DFT results

tetragonal ordered AlSb$_{0.5}$P$_{0.5}$ (I$\bar{4}$2d), (110) surface plane; r2SCAN+rVV10; surface energy 0.91 J/m²
cubic Ta$_3$In (Pm$\bar{3}$n), (210) surface plane; DFT-r2SCAN; surface energy 2.13 J/m²
tetragonal BaIn$_6$Sn (P4/mmm), (100) surface plane; DFT-r2SCAN; surface energy 0.42 J/m²
monoclinic Hf$_4$Zn$_2$O (C2/m), (20$\bar{1}$) surface plane; DFT-r2SCAN; surface energy 1.65 J/m²
tetragonal pentatungsten trisilicide (I4/mcm), (321) surface plane; r2SCAN+rVV10; surface energy 2.92 J/m²
NaCeMo2O8 (I-4), (112) surface; DFT-r2SCAN; surface energy 0.57 J/m²
LiIn(CN2)2 (Pbcn), (001) surface; DFT-r2SCAN; surface energy 0.53 J/m²
LaNi2GeSb (P4/nmm), (113) surface, no spin; DFT-r2SCAN; surface energy 1.24 J/m²
Rh2Ge3 (P63/mmc), (10-11) surface; DFT-r2SCAN; surface energy 1.20 J/m²
orthorhombic Y$_2$NiInGe$_5$ (Amm2), (111) surface plane, spin polarisation off; DFT-r2SCAN; surface energy 0.95 J/m²
Ti2VMo2 (R-3m), (11-20) surface; DFT-r2SCAN; surface energy 2.34 J/m²
tetragonal TiMo$_2$B$_2$ (P4/mbm), (221) surface plane; DFT-r2SCAN; surface energy 3.34 J/m²